Formula; System; Theory; Remark; Result
SiHI(a) → SiI(a) + H(a) step on the C49-TiSi2(021) slab terminated by Si (bulk cell with a < c < b); -; RPBE//rev-vdW-DF2; not checked against measurements; reaction energy with each species adsorbed separately -0.46 eV
amorphous Si3N4 with surface densities of 4.3 NH2 and 4.3 NH per nm²; reaction N-H* + TiBr4 → N-TiBr3* + HBr, in-plane cell area 1.16 nm²; r²SCAN+rVV10; "not checked against measurements; its edge-sharing tetrahedra may be unusually reactive; one patch of a glass that a learned potential made; the adsorbed by-product has given its proton to another atom; the slab has a lower form"; "energy of the adsorbed products relative to the separated reactants -1.10 eV; E_des of the gaseous product 0.78 eV"
the reaction CoCl* → Co* + Cl* on Co/Si-terminated CoSi(100); -; optB88-vdW//rev-vdW-DF2; this method puts whole depositions too far uphill; reaction energy with each species adsorbed separately 0.78 eV
elementary step CH3C(C)(CH3)NH2* + * → CH3C(CH3)NH2* + C* on Rh(111); -; r²SCAN+rVV10//rev-vdW-DF2; "not checked against measurements; the slab's lower magnetic state isn't used"; reaction energy with each species adsorbed separately 0.17 eV
disordered RuO2 layer on Ru(0001), with 3.8 OH per nm² (a model of ruthenium's native oxide); reaction OH* + BuSH → SBu* + H2O (BuSH = butanethiol), 1.57 nm² cell; optB88-vdW//r²SCAN+rVV10; "not checked against measurements; its electronic state is in doubt; one patch of a glass that a learned potential made"; energy of the adsorbed products relative to the separated reactants -1.95 eV
reaction Mo(N(CH3)2)3(NH2)* → Mo(N(CH3)2)2(NH2)* + N(CH3)2* on Mo/N-terminated β-Mo2N(001); -; rev-vdW-DF2; this method puts whole depositions too far uphill; reaction energy with each species adsorbed separately -0.12 eV
clean tetragonal SrTiO3(001) with SrO as the outermost layer; etch step HBr(g) → Br (on 2 Sr) + H (on 1 O) (HBr splitting its H-Br bond, starting over Sr and O), 1.21 nm² slab cell; RPBE//r²SCAN+rVV10; not checked against measurements; energy change from the separated reactants to the product -2.41 eV
ring-opening of surface-bound cyclo[CCHCHCHCH] into CHCHCHCHC* on the aluminum/nickel-terminated (110) facet of NiAl; -; RPBE//rev-vdW-DF2; not checked against measurements; reaction energy with each species adsorbed separately 0.19 eV